DFT results

alpha-Al2O3 (R-3c, rhombohedral), nearest-neighbor V_O–V_O pair, spin-1/2 center with charge -1 and approximate inversion symmetry (Ci) by r²SCAN on HSE06 geometries -> combined contribution of all aluminum atoms to the net spin magnetisation 0.76 electrons, combined contribution of all oxygen atoms to the net spin magnetisation 0.24 electrons
wurtzite AlN (P63mc), C on Al's site, charge +2, spin 1/2, about Cs symmetry by DD-PBE0 on HSE06 geometries -> combined contribution of all aluminum atoms to the net spin magnetisation 0.01 electrons, combined contribution of all carbon atoms to the net spin magnetisation 0.00 electrons, combined contribution of all nitrogen atoms to the net spin magnetisation 0.98 electrons